Formula & Symmetry & System & Method & Remark & Result \\
\hline
tantalum monocarbide (TaC) & Fm3̄m & randomly distributed Ru_Ta substitutional defects, 12.0 per 100 lattice sites, or 24% of the Ta sites, atoms at rest, averaged over directions & r2SCAN + Kubo-Greenwood on PBEsol geometries & not checked against measurements & residual resistivity ρ0 212 μΩ·cm; specific residual resistivity of the defects ρ0/c 18 μΩ cm per % of sites \\
tungsten carbide (WC) & P6̄m2 & random distribution of tungsten vacancies, 11.8 per 100 lattice sites, or 24% of the W sites, atoms at rest, averaged over directions & r2SCAN + Kubo-Greenwood on PBEsol geometries & not checked against measurements; some light atoms bonded to each other; not fully relaxed & residual resistivity ρ0 291 μΩ·cm; specific residual resistivity of the defects ρ0/c 25 μΩ cm per % of sites \\
Cu₂₀Si₈₀ in the amorphous state & - & melt-quenched, atoms at rest & PBEsol + Kubo-Greenwood & the same calculation in r2SCAN missed its lab check on glasses; the cells have too few levels near the Fermi level for a sure extrapolation; the true value may be far higher, owing to localization; such Si-rich glasses come out far too low; not fully relaxed; a learned potential made the glass & residual resistivity ρ0 483 μΩ·cm \\
rhodium aluminide (RhAl) & Pm3̄m & nitrogen atoms inserted at random interstitial positions, 6.1 per 100 lattice sites, atoms at rest, averaged over directions & LDA + Kubo-Greenwood on PBEsol geometries & not checked against measurements; a cell changed shape, which a film might not allow; not fully relaxed & residual resistivity ρ0 174 μΩ·cm; specific residual resistivity of the defects ρ0/c 28 μΩ cm per % of sites \\
iridium (Ir) & Fm3̄m & randomly distributed Si_Ir substitutional defects, 2.9 per 100 lattice sites, atoms at rest, averaged over directions & r2SCAN + Kubo-Greenwood on PBEsol geometries & not checked against measurements & residual resistivity ρ0 12.1 μΩ·cm; specific residual resistivity of the defects ρ0/c 4.2 μΩ cm per % of sites \\
ditantalum nitride (Ta₂N) & P3̄m1 & randomly distributed S_N substitutional defects, 3.0 per 100 lattice sites, or 9% of the N sites, atoms at rest, averaged over directions & LDA + Kubo-Greenwood on PBEsol geometries & not checked against measurements & residual resistivity ρ0 22.6 μΩ·cm; specific residual resistivity of the defects ρ0/c 7.5 μΩ cm per % of sites \\
Ti & P63/mmc & randomly placed P atoms on Ti sites, 12.0 per 100 lattice sites, atoms at rest, averaged over directions & LDA + Kubo-Greenwood on PBEsol geometries & not checked against measurements; the lattice partly rebuilt itself on relaxing; a cell changed shape, which a film might not allow & residual resistivity ρ0 157 μΩ·cm; specific residual resistivity of the defects ρ0/c 13 μΩ cm per % of sites \\
cobalt monosilicide (CoSi) & P2₁3 & chemical (antisite) disorder, long-range order parameter 0.50, where 1 is ordered and 0 random, begun with parallel moments, atoms at rest, averaged over directions, two spin channels in parallel & r2SCAN + Kubo-Greenwood on PBEsol geometries & not checked against measurements; spin mixing could raise it; the true value may be far higher, owing to localization; the lattice partly rebuilt itself on relaxing; a cell changed shape, which a film might not allow; not fully relaxed; this functional tends to overestimate metals' moments & residual resistivity ρ0 329 μΩ·cm \\
titanium aluminide (TiAl) & P4/mmm & chemical (antisite) disorder, long-range order parameter 0.75, where 1 is ordered and 0 random, atoms at rest, averaged over directions & r2SCAN + Kubo-Greenwood on PBEsol geometries & not checked against measurements & residual resistivity ρ0 133 μΩ·cm \\
molybdenum (Mo) & Im3̄m & randomly distributed P_Mo substitutional defects, 6.0 per 100 lattice sites, atoms at rest, averaged over directions & PBEsol + Kubo-Greenwood & not checked against measurements & residual resistivity ρ0 44.1 μΩ·cm; specific residual resistivity of the defects ρ0/c 7.4 μΩ cm per % of sites \\
vanadium disilicide (VSi₂) & P6₂22 & random distribution of silicon vacancies, 12.2 per 100 lattice sites, or 18% of the Si sites, atoms at rest, averaged over directions & LDA + Kubo-Greenwood on PBEsol geometries & not checked against measurements; the host has few or slow carriers, so it may be off severalfold; the lattice partly rebuilt itself on relaxing; a cell changed shape, which a film might not allow & residual resistivity ρ0 204 μΩ·cm; specific residual resistivity of the defects ρ0/c 17 μΩ cm per % of sites \\
PdSi in the amorphous state & - & melt-quenched, atoms at rest & PBEsol + Kubo-Greenwood & the same calculation in r2SCAN missed its lab check on glasses; a learned potential made the glass & residual resistivity ρ0 154 μΩ·cm \\
Ru₂₀Si₈₀ in the amorphous state & - & melt-quenched, atoms at rest & PBEsol + Kubo-Greenwood & the same calculation in r2SCAN missed its lab check on glasses; the true value may be far higher, owing to localization; such Si-rich glasses come out far too low; not fully relaxed; a learned potential made the glass & residual resistivity ρ0 329 μΩ·cm \\
ditungsten nitride (W₂N) & I4₁/amd & randomly distributed Al_W substitutional defects, 6.2 per 100 lattice sites, or 9% of the W sites, atoms at rest, averaged over directions & PBEsol + Kubo-Greenwood & not checked against measurements & residual resistivity ρ0 93.8 μΩ·cm; specific residual resistivity of the defects ρ0/c 15 μΩ cm per % of sites \\
hafnium mononitride (HfN) & Fm3̄m & randomly distributed Al_Hf substitutional defects, 2.9 per 100 lattice sites, or 6% of the Hf sites, atoms at rest, averaged over directions & LDA + Kubo-Greenwood on PBEsol geometries & not checked against measurements & residual resistivity ρ0 11.3 μΩ·cm; specific residual resistivity of the defects ρ0/c 3.9 μΩ cm per % of sites \\
trinickel silicide (Ni₃Si) & Pm3̄m & random distribution of nickel vacancies, 5.8 per 100 lattice sites, or 8% of the Ni sites, atoms at rest, averaged over directions & PBEsol + Kubo-Greenwood & not checked against measurements; the extrapolation to zero broadening is over 20% unsure; may be somewhat high, as the method gives the perfect crystal a resistivity too; the host has few or slow carriers, so it may be off severalfold & residual resistivity ρ0 193 μΩ·cm; specific residual resistivity of the defects ρ0/c 33 μΩ cm per % of sites \\
tantalum mononitride (TaN) & Fm3̄m & random distribution of tantalum vacancies, 12.0 per 100 lattice sites, or 24% of the Ta sites, atoms at rest, averaged over directions & PBEsol + Kubo-Greenwood & not checked against measurements; the true value may be far higher, owing to localization; the perfect host distorts too; part may come from the host's own distortion & residual resistivity ρ0 278 μΩ·cm; specific residual resistivity of the defects ρ0/c 23 μΩ cm per % of sites \\
Rh₈₀O₂₀ in the amorphous state & - & melt-quenched, atoms at rest & LDA + Kubo-Greenwood on PBEsol geometries & the same calculation in r2SCAN missed its lab check on glasses; a learned potential made the glass & residual resistivity ρ0 92.7 μΩ·cm \\
OsAl & Pm3̄m & randomly distributed Al_Os substitutional defects, 6.1 per 100 lattice sites, or 12% of the Os sites, atoms at rest, averaged over directions & LDA + Kubo-Greenwood on PBEsol geometries & not checked against measurements; spin-orbit coupling, which is left out, would probably raise it & residual resistivity ρ0 60.7 μΩ·cm; specific residual resistivity of the defects ρ0/c 9.9 μΩ cm per % of sites \\
Cu & Fm-3m & randomly placed interstitial H atoms, 12.0 per 100 lattice sites, atoms at rest, averaged over directions & PBEsol + Kubo-Greenwood & not checked against measurements & residual resistivity ρ0 13.1 μΩ·cm; specific residual resistivity of the defects ρ0/c 1.1 μΩ cm per % of sites \\
ruthenium aluminide (RuAl) & Pm3̄m & carbon atoms inserted at random interstitial positions, 6.1 per 100 lattice sites, atoms at rest, averaged over directions & PBEsol + Kubo-Greenwood & not checked against measurements & residual resistivity ρ0 28.9 μΩ·cm; specific residual resistivity of the defects ρ0/c 4.7 μΩ cm per % of sites \\
W & Im-3m & randomly placed P atoms on W sites, 3.0 per 100 lattice sites, atoms at rest, averaged over directions & r2SCAN + Kubo-Greenwood on PBEsol geometries & not checked against measurements; spin-orbit coupling, which is left out, would probably raise it & residual resistivity ρ0 31.9 μΩ·cm; specific residual resistivity of the defects ρ0/c 11 μΩ cm per % of sites \\
titanium monocarbide (TiC) & Fm3̄m & random distribution of titanium vacancies, 2.9 per 100 lattice sites, or 6% of the Ti sites, atoms at rest, averaged over directions & LDA + Kubo-Greenwood on PBEsol geometries & not checked against measurements & residual resistivity ρ0 95.1 μΩ·cm; specific residual resistivity of the defects ρ0/c 33 μΩ cm per % of sites \\
nickel disilicide (NiSi₂) & Fm3̄m & chemical (antisite) disorder, long-range order parameter 0.74, where 1 is ordered and 0 random, atoms at rest, averaged over directions & r2SCAN + Kubo-Greenwood on PBEsol geometries & not checked against measurements & residual resistivity ρ0 110 μΩ·cm \\
Ru₂₀Al₈₀ in the amorphous state & - & melt-quenched, atoms at rest & LDA + Kubo-Greenwood on PBEsol geometries & the same calculation in r2SCAN missed its lab check on glasses; a learned potential made the glass & residual resistivity ρ0 211 μΩ·cm \\
Ru₂Al₃ & I4/mmm & randomly distributed Ru_Al substitutional defects, 3.0 per 100 lattice sites, or 5% of the Al sites, atoms at rest, averaged over directions & r2SCAN + Kubo-Greenwood on PBEsol geometries & not checked against measurements; over 15% unsure, as the sampled cells differ; run without spin, though such a defect may be magnetic & residual resistivity ρ0 120 μΩ·cm; specific residual resistivity of the defects ρ0/c 40 μΩ cm per % of sites \\
tantalum metal (Ta) & Im3̄m & randomly distributed Si_Ta substitutional defects, 12.0 per 100 lattice sites, atoms at rest, averaged over directions & LDA + Kubo-Greenwood on PBEsol geometries & not checked against measurements & residual resistivity ρ0 64.7 μΩ·cm; specific residual resistivity of the defects ρ0/c 5.4 μΩ cm per % of sites \\
titanium trialuminide (Al₃Ti) & I4/mmm & chemical (antisite) disorder, D022 structure, long-range order parameter 0.50, where 1 is ordered and 0 random, atoms at rest, averaged over directions & LDA + Kubo-Greenwood on PBEsol geometries & not checked against measurements; a cell changed shape, which a film might not allow & residual resistivity ρ0 145 μΩ·cm \\
Ru₆₅B₃₅ in the amorphous state & - & melt-quenched, atoms at rest & r2SCAN + Kubo-Greenwood on PBEsol geometries & this method missed its lab check on glasses; a learned potential made the glass & residual resistivity ρ0 124 μΩ·cm \\
niobium disilicide (NbSi₂) & P6₂22 & chemical (antisite) disorder, long-range order parameter 0.76, where 1 is ordered and 0 random, atoms at rest, averaged over directions & LDA + Kubo-Greenwood on PBEsol geometries & not checked against measurements & residual resistivity ρ0 202 μΩ·cm \\
Al5W & P6322 & antisite disorder, long-range order parameter 0.74, where 1 is ordered and 0 random, atoms at rest, averaged over directions & PBEsol + Kubo-Greenwood & not checked against measurements & residual resistivity ρ0 175 μΩ·cm \\
Cu₈₀Si₂₀ in the amorphous state & - & melt-quenched, atoms at rest & LDA + Kubo-Greenwood on PBEsol geometries & the same calculation in r2SCAN missed its lab check on glasses; over 15% unsure, as the sampled cells differ; a learned potential made the glass & residual resistivity ρ0 87.8 μΩ·cm \\